c-In₂O₃, complex of a Ga dopant on an In site and a N dopant on an O site, ground-state structure at each charge state q by HSE06 (remark: the supercell may bias an open shell's anisotropy; not checked against measurements) => lower bound over defect orientations of the formation energy change per unit tensile biaxial strain in the (001) plane, defect charge 0 31 meV/%, (dE_f/dε_∥)_max over orientations, (001) biaxial strain, tension positive, q = 0 95 meV/%, dE_f/dε for uniaxial stress ∥ [110] (ε > 0 in tension, q = 0, min. over orientations) -6 meV/%, strain sensitivity of the defect formation energy under [110] uniaxial tensile stress, signed maximum over orientations (q = 0) 34 meV/%